PBEsol predicts that tetragonal BaMoS4 (space group I41/a, No. 88) ((001)-plane biaxial strain: +0.8%) has an energy relative to the unstrained cell of 0.407 meV/atom and a mean in-plane stress, positive in tension of 0.373 GPa.
PET-OMat-S (machine-learned potential) predicts that monoclinic Cu2In2Te3S (space group C2, No. 5) (ε_[001] = +0.8%, uniaxial) has an energy relative to the unstrained cell of 0.189 meV/atom and a uniaxial stress, positive in tension of 0.265 GPa.